{"compound": "GaN", "system": "Si replacing Ga neighboring H at an interstitial site, charge 0, Cs symmetry, local vibrational mode: the 2nd highest of 11", "method": "DFT (r2SCAN)", "harmonic vibrational frequency [cm-1]": 1468, "harmonic vibrational frequency of the deuterated defect (H → D) [cm-1]": 1066}
{"compound": "clean (2 × 1) Si(001) surface", "system": "band of the rock of SiH3 bonded to Si (2 modes per cell) at the reacting site after the step SiH4(g) → SiH3* + H* (at the two atoms of one dimer (bare Si and bare Si)), cell area 2.4 nm²", "method": "r²SCAN+rVV10", "remark": "the product may have lower forms", "mean harmonic wavenumber weighted by IR intensity [cm-1]": 522, "harmonic freq. (deuterated, H → D) [cm-1]": 413}
{"compound": "β-Si3N4(0001) with 6.0 NH2 and 6.0 NH per nm²", "system": "band of the rock of CH3 bonded to N (mixed with the antisymmetric deformation of CH3 bonded to N; the highest in wavenumber of 4 such; one mode per cell) at the reacting site after the step N-H* + SiMe2(NMe2)2 → N-SiMe2(NMe2)* + HNMe2, 1.5 nm² cell", "method": "DFT (PBEsol)", "remark": "such values missed their lab check in r2SCAN+rVV10; the product may have lower forms", "harmonic frequency [cm-1]": 1248}
{"compound": "gaseous SeF3⁺", "system": "singlet, cation of: selenium trifluoride", "method": "ωB97X-D3(BJ)", "harmonic frequency ω_1 (of 6 modes, lowest first) [cm-1]": 291, "harmonic frequency ω_2 (of 6 modes, lowest first) [cm-1]": 293, "harmonic frequency ω_3 (of 6 modes, lowest first) [cm-1]": 371, "harmonic frequency ω_4 (of 6 modes, lowest first) [cm-1]": 827, "harmonic frequency ω_5 (of 6 modes, lowest first) [cm-1]": 828, "harmonic frequency ω_6 (of 6 modes, lowest first) [cm-1]": 848}
{"compound": "c-In2O3", "system": "C replacing O neighboring Ge replacing In, charge +3, C1 symmetry, local vibrational mode: the 3rd highest of 4", "method": "PBEsol at r²SCAN's lattice", "remark": "its lab check passed, but had no case like this", "harmonic vibrational frequency [cm-1]": 816}
{"compound": "hydroxylated (001) surface of monoclinic HfO2 with 7.6 bridging OH groups per nm²", "system": "band of the bend of OH bonded to two Hf (the 2nd highest in wavenumber of 5 such; one mode per cell) at the reacting site after the step O-H* + HfCl4 → O-HfCl3* + HCl, cell area 1.1 nm²", "method": "r²SCAN+rVV10", "remark": "such values missed their lab check in r2SCAN+rVV10; the product may have lower forms", "harmonic frequency [cm-1]": 1048, "harmonic freq. (deuterated, H → D) [cm-1]": 766}
{"compound": "hydroxylated α-cristobalite SiO2(101) (single silanols, 4.9 OH/nm²)", "system": "band of the O-H stretch of weakly hydrogen-bonded OH bonded to Hf and Si (one mode per cell) at the reacting site after the step Hf-O-H* + ZrCl4 → Hf-O-ZrCl3* + HCl (earlier: HfCl4 binds at O-H and loses Cl as HCl, then H2O replaces the grafted group's Cl with OH, releasing HCl (three times)), cell area 1.6 nm²", "method": "DFT (PBEsol)", "remark": "such values missed their lab check in r2SCAN+rVV10; the product may have lower forms", "harmonic frequency [cm-1]": 3436}
{"compound": "hydroxylated α-Al2O3(0001), with 15.3 bridging OH per nm²", "system": "band of the antisymmetric Hf-O stretch of O bonded to two Al and Hf (mixed with the skeletal bend at Al bonded to six O; one mode per cell) at the reacting site after the step O-H* + O-HfCl3* → (O)2HfCl2* + HCl (earlier: HfCl4 binds at O-H and loses Cl as HCl), 1.4 nm² cell", "method": "rev-vdW-DF2", "remark": "such values missed their lab check in r2SCAN+rVV10; the product may have lower forms; less sure, as it couples to atoms that were held", "harmonic frequency [cm-1]": 760}
{"compound": "C", "space_group": "Fd-3m", "system": "interstitial H, charge +1, C1 but nearly C2 symmetry, local vibrational mode: the 2nd highest of 2", "method": "HSE06 at r²SCAN's lattice", "harmonic mode frequency ω (96-site supercell, Brillouin zone sampled at one point) [cm-1]": 1989}
{"compound": "clean Ru(0001) surface", "system": "band of the C-N stretch of NH bonded to C and Ru (mixed with the bend of CH bonded to two C and Ru; one mode per cell) at the reacting site after the step aniline → NHPh* + H* (aniline dissociates at a bond to H), cell area 1.0 nm²", "method": "rev-vdW-DF2", "remark": "such values missed their lab check in r2SCAN+rVV10; the product may have lower forms", "harmonic frequency [cm-1]": 1234}
{"compound": "gaseous InH(OH)⁻", "system": "singlet, anion of: hydrido(hydroxo)indium", "method": "ωB97X-D3(BJ)", "harmonic frequency ω_1 (of 6 modes, lowest first) [cm-1]": 437, "harmonic frequency ω_2 (of 6 modes, lowest first) [cm-1]": 454, "harmonic frequency ω_3 (of 6 modes, lowest first) [cm-1]": 472, "harmonic frequency ω_4 (of 6 modes, lowest first) [cm-1]": 726, "harmonic frequency ω_5 (of 6 modes, lowest first) [cm-1]": 1149, "harmonic frequency ω_6 (of 6 modes, lowest first) [cm-1]": 3885}
{"compound": "4H-SiC", "system": "C on the Si site neighboring F replacing C, 4H polytype, charge -1, Cs symmetry, local vibrational mode: the only one, mostly of atoms other than the defect's C and F, in a phonon gap", "method": "DFT (r2SCAN)", "remark": "its lab check passed, but had no case like this", "harmonic vibrational frequency [cm-1]": 720, "harmonic vibrational wavenumber after ¹²C → ¹³C isotopic substitution of the defect's C [cm-1]": 719}
{"compound": "zinc-blende ZnS", "space_group": "F-43m", "system": "Na on Zn's site next to interstitial H, charge 0, C3v symmetry, local vibrational mode: the 2nd highest of 8, a bend or wag of H across its bond to S, 2-fold degenerate", "method": "PBEsol at r²SCAN's lattice", "harmonic mode frequency ω (64-site supercell, Brillouin zone sampled at one point) [cm-1]": 482}
{"compound": "Ge(100)-(2×1) with 0.5 ML OH and 0.5 ML H (one of each on every dimer, OH all on one side of the row)", "system": "band of the O-H stretch of OH bonded to Ge (3 modes per cell) at the reacting site before the step O-H* + Hf(NEtMe)4 → O-Hf(NEtMe)3* + HNEtMe, cell area 1.3 nm²", "method": "DFT (PBEsol)", "mean harmonic wavenumber weighted by IR intensity [cm-1]": 3655}
{"compound": "HfZrO4", "space_group": "Pc", "system": "N on O's site, polar orthorhombic phase, Hf and Zr in alternate (001) planes, charge +3, at a 3-fold site of O, C1 symmetry, local vibrational mode: the highest of 2, mainly a stretch of O-N", "method": "HSE06 at r²SCAN's lattice", "remark": "its lab check passed, but had no case like this; the structure may be metastable in r2SCAN", "harmonic vibrational frequency [cm-1]": 999}
{"compound": "gaseous H2S2⁻", "system": "doublet, anion of: disulfane", "method": "ωB97X-D3(BJ)", "harmonic frequency ω_1 (of 6 modes, lowest first) [cm-1]": 210, "harmonic frequency ω_2 (of 6 modes, lowest first) [cm-1]": 228, "harmonic frequency ω_3 (of 6 modes, lowest first) [cm-1]": 416, "harmonic frequency ω_4 (of 6 modes, lowest first) [cm-1]": 437, "harmonic frequency ω_5 (of 6 modes, lowest first) [cm-1]": 2757, "harmonic frequency ω_6 (of 6 modes, lowest first) [cm-1]": 2758}
{"compound": "gaseous Au(OH)⁻", "system": "doublet, anion of: hydroxogold", "method": "ωB97X-D3(BJ)", "harmonic frequency ω_1 (of 3 modes, lowest first) [cm-1]": 405, "harmonic frequency ω_2 (of 3 modes, lowest first) [cm-1]": 735, "harmonic frequency ω_3 (of 3 modes, lowest first) [cm-1]": 3837}
{"compound": "rutile TiO2", "space_group": "No. 136", "system": "missing O atom neighboring H at an interstitial site, charge +1, C2v symmetry, local vibrational mode: the highest of 2", "method": "RPBE at r²SCAN's lattice", "remark": "the perfect host has unstable modes in r2SCAN; the H fills the vacancy", "harmonic mode frequency ω (78-site supercell, Brillouin zone sampled at one point) [cm-1]": 1169}
{"compound": "ZnO", "system": "missing O atom neighboring H at an interstitial site, charge +1, C3v symmetry, local vibrational mode: the highest of 2, 2-fold degenerate", "method": "DFT (r2SCAN)", "remark": "the H fills the vacancy", "harmonic vibrational frequency [cm-1]": 889, "harmonic mode frequency ω (72-site supercell, Brillouin zone sampled at one point) [cm-1]": 890, "harmonic vibrational frequency of the deuterated defect (H → D) [cm-1]": 649}